DFT results

| Formula | Symmetry | Theory | Volume [Å³ per atom] |
|---|---|---|---|
| InCuO | Cmme, #67 | DFT-PBE | 18.7 |